Calculated properties

[DFT-r2SCAN] MgHfO3 (Cmcm): ΔEf = -3.27 eV per atom
[r2SCAN+U] MnAlO4 (I4_1md): ΔEf = -2.21 eV per atom
[r2SCAN+rVV10] K2CaSn2S4 (C2/m): ΔEf = -1.25 eV per atom
[DFT-r2SCAN] GdBiCu2O2S2 (P4mm): ΔEf = -1.49 eV per atom
[r2SCAN+rVV10] CaCd3I8 (R-3m): ΔEf = -0.98 eV per atom
[r2SCAN+U] Al2VO(BO3)2 (R32): ΔEf = -2.83 eV per atom
[DFT-r2SCAN] Ca3PtGa3Si2 (P-62m): ΔEf = -0.67 eV per atom
[DFT-r2SCAN] Tm4Os7Ge6 (Im-3m): ΔEf = -0.50 eV per atom
[DFT-r2SCAN] BaZrWN4 (P21/m): ΔEf = -1.14 eV per atom
[DFT-r2SCAN] FrK2CoO2 (I4/mmm): ΔEf = -1.19 eV per atom
[r2SCAN+U] CsRb2NpCl6 (P2_1/c): ΔEf = -2.33 eV per atom
[DFT-r2SCAN] La3Co4Sn4 (C2/m): ΔEf = -0.36 eV per atom
[DFT-r2SCAN] La2MgPd4Al3 (P-4m2): ΔEf = -0.83 eV per atom
[DFT-r2SCAN] Ta3CrAl2C2 (P3m1): ΔEf = -0.45 eV per atom
[DFT-r2SCAN] Y2MnSi2 (C2/m): ΔEf = -0.78 eV per atom
[DFT-r2SCAN] La2CoZnC (P4/mmm): ΔEf = -0.25 eV per atom
[DFT-r2SCAN] RhCuZnIn (F-43m): ΔEf = -0.23 eV per atom
[DFT-r2SCAN] Y3Ag3Al8 (Immm): ΔEf = -0.41 eV per atom
[DFT-r2SCAN] Ca5Cu3 (P4/mmm): ΔEf = 0.00 eV per atom
[r2SCAN+U] Cu3(PO4)2 (R3): ΔEf = -1.68 eV per atom; vs observed: Cu3(PO4)2 (P-1): formation enthalpy -2231.4 kJ/mol (298 K)
[DFT-r2SCAN] U3Ni2P4 (C2/m): ΔEf = -1.04 eV per atom
[DFT-r2SCAN] SrMgZn2 (Pnma): ΔEf = -0.19 eV per atom
[DFT-r2SCAN] LaYCo4P4 (P4/mmm): ΔEf = -1.02 eV per atom
[DFT-r2SCAN] LaRhPt (Imma): ΔEf = -0.97 eV per atom